Calculated properties

formula & method & calculated VBM–CBM gap [eV] & expt. \\
\hline
zinc-blende GaN & GW (G0W0@LDA) & 2.73 & band gap 3.3 eV (zincblende, 0 K, direct) \\